With r2SCAN+U, we obtain for Zn2V4O9 [#2] an other spins edge below the valence band top of 2.10 eV and an other spins edge above the conduction band bottom of 1.22 eV. Calculations on Ag2NpI8 [#12] with r2SCAN+rVV10 yield a hole mass (at 5° from the normal to the bc plane) of 1.4 m_e, a hole mass (along b) of 1.6 m_e and a hole mass (at 5° from c) of 8.6 m_e. Calculations on B2 CoGa [#221] with r2SCAN meta-GGA yield a bulk modulus of 186 GPa. With HSE06 hybrid DFT, we obtain for LaCoTeO6 [#149] a computed band gap of 4.5 eV. Calculations on YBi2O4Te [#123] with r2SCAN meta-GGA yield a states at the Fermi level per eV per atom of its element (Y 4d) of 0.003, a states at the Fermi level per eV per atom of its element (Bi 6s) of 0.012, a states at the Fermi level per eV per atom of its element (Bi 6p) of 0.020, a states at the Fermi level per eV per atom of its element (O 2p) of 0.017, a states at the Fermi level per eV per atom of its element (Te 5s) of 0.010 and a states at the Fermi level per eV per atom of its element (Te 5p) of 0.84. Calculations on BaCu2ZrSe4 [#23] with r2SCAN+rVV10 yield a field gradient Vzz (Ba) of 5.23 ×10²¹ V/m², a field gradient's asymmetry (Ba) of 0.41, a quadrupole coupling size (Ba) of 29.9 MHz, a highest NQR line (Ba) of 15.3 MHz, a field gradient Vzz (Cu) of -7.09 ×10²¹ V/m² and a field gradient's asymmetry (Cu) of 0.08. With r2SCAN meta-GGA, we obtain for La2Rh3PdSn4 [P-4m2] an electrons per atom (filled shells, La 5d) of 2.0, a band centre from the Fermi level (filled shells, La 5d) of -2.26 eV, an electrons per atom (filled shells, La 4f) of 0.2, a band centre from the Fermi level (filled shells, La 4f) of -1.65 eV, an electrons per atom (filled shells, Rh 4d) of 8.5 and a band centre from the Fermi level (filled shells, Rh 4d) of -2.32 eV. Calculations on CaY5 [#8] with r2SCAN meta-GGA yield a states at the Fermi level per eV per atom of its element (Ca 3d) of 0.37 and a states at the Fermi level per eV per atom of its element (Y 4d) of 0.82.